When Cu3Ga3Te4Se2 (C2) is calculated with r2SCAN+rVV10 with HSE06 band edges, the p-type Fermi-level pinning energy relative to the valence band maximum is -0.30 eV and the n-type pinning energy below the conduction band minimum is 0.67 eV.
When Ni on Cu's site in Cu8SiSe6 (Pmn21) (site 4b at 0.19 0.0 0.21) is calculated with r2SCAN with HSE06 band edges (remark: further charges may be stable; By its imaginary polar vibration the perfect crystal would distort at 0 K, and these numbers are for the undistorted form), the unpaired-spin count for q = 0 is 1 and the unpaired-spin count for q = -1 is 0.00.
When Cd vacancy in MgHgCd2S4 (I-42m) is calculated with r2SCAN+rVV10 with HSE06 band edges, the unpaired-spin count for q = +3 is 1, the unpaired-spin count for q = +2 is 0.00, the unpaired-spin count for q = 0 is 0.00, the unpaired-spin count for q = -1 is 1 and the unpaired-spin count for q = -2 is 0.00.
When germanium incorporated on the lanthanum sublattice neighboring nitrogen incorporated on the oxygen sublattice in hexagonal La2O3 is calculated with DFT-HSE06 (remark: Ge_La–N_O(+8) may not be converged), the metastable E(8+/7+) - E_VBM is 1.10 eV and the metastable E_CBM - E(8+/7+) is 4.21 eV.
When a neutral vacancy on the oxygen sublattice in tetragonal MoSrO4 (oxygen chemical potential at its upper limit) is calculated with DFT-r2SCAN, the E_form is 5.39 eV.
When the hydrogen interstitial in SnTi2O6 (P-31m) is calculated with DFT-HSE06, the E(+/0) - E_VBM is 3.47 eV and the E_CBM - E(+/0) is 0.00 eV.
We ran DFT-r2SCAN on the (100) surface of BaNi2S4 (P21/m) (ending in Ba over 2 S, from the bulk band edges) and found that its CBM depth below vacuum is 2.93 eV.
When the (110) surface of A15 Mo3Sn (Pm-3n) (ending in half a plane of Sn over Mo) is calculated with DFT-r2SCAN, the WF is 4.52 eV.